First-principles data

* Au₂AgIn₂ (space group P3m1): r2SCAN+D3(BJ) (remark: doubtful) DOS within ~0.2 eV of EF 0.322 states/eV per atom
* ordered Sn₀.₅Si₀.₅Pb₄ (space group Cm): PBE DOS within ~0.2 eV of EF 0.236 states/eV per atom
* CoFe (space group Cmmm), +3% [100] uniaxial strain: PBEsol DOS within ~0.2 eV of EF 0.914 states/eV per atom, mean Fermi speed 3.597 10⁵ m/s, degree of spin polarisation around EF -61.81 %, largest single-site spin moment (m_max) 2.577 μ_B, strain energy 3.885 meV/atom, uniaxial stress (+ tensile, − compressive) 3.905 GPa; vs measured: unstrained CoFe (Pm-3m): ordered moment 2.9 μB (for Fe, ordered alloy, neutron diffraction and magnetometer)
* ReMoSe₃S, nanosheet: PBE DOS within ~0.2 eV of EF 0.450 states/eV per atom
* W₂MoSi₆ (space group Fmmm), under uniaxial strain of +1.5% in the [001] direction, other dimensions fixed: PBEsol DOS within ~0.2 eV of EF 0.082 states/eV per atom, strain energy 4.503 meV/atom, uniaxial stress (+ tensile, − compressive) 7.059 GPa
* PbSi₄C₄Sn (space group P3m1), +2.4% biaxial (0001) strain at constant perpendicular cell length: LDA DOS within ~0.2 eV of EF 0.180 states/eV per atom, strain energy 18.42 meV/atom, ⟨σ∥⟩ (tension positive) 8.221 GPa
* CaC₆ (space group Pm3̄m), same cell size and shape as CaB₆: MS2 DOS within ~0.2 eV of EF 0.322 states/eV per atom
* Fe₂MnPd₃Ni₂ (space group Amm2): PBEsol (remark: not the ground state) DOS within ~0.2 eV of EF 0.946 states/eV per atom, degree of spin polarisation around EF -64.84 %, largest single-site spin moment (m_max) 3.472 μ_B
* B2 TiPt (space group Pm3̄m), under an applied pressure of 6 GPa: PW91+SOC DOS within ~0.2 eV of EF 1.418 states/eV per atom, mean Fermi speed 3.624 10⁵ m/s
* TiSSe, nanosheet: RPBE DOS within ~0.2 eV of EF 0.191 states/eV per atom
* Al2Sn (space group I4/mmm), on the lattice of Al2Pb: LDA (remark: doubtful) DOS within ~0.2 eV of EF 0.497 states/eV per atom
* PtSn₄ (space group Ccce), (001) plane strained biaxially by +1.5%: rev-vdW-DF2 (remark: doubtful) DOS within ~0.2 eV of EF 0.379 states/eV per atom, strain energy 3.609 meV/atom
* PdTeSe (space group P3m1), (0001) plane strained biaxially by +1.5%: PBE+D3(BJ) DOS within ~0.2 eV of EF 0.457 states/eV per atom, strain energy 3.512 meV/atom, ⟨σ∥⟩ (tension positive) 1.768 GPa
* L12 AuCu3 (space group Pm-3m): PBE DOS within ~0.2 eV of EF 0.256 states/eV per atom
* AuSbCl2I2 (space group P3m1), at 3 GPa: LDA DOS within ~0.2 eV of EF 0.469 states/eV per atom
* AuPb₄ (space group Ccce), starting from the Aba2 structure: MS2 DOS within ~0.2 eV of EF 0.477 states/eV per atom, ΔE (vs. Ccce phase) 0.000 meV/atom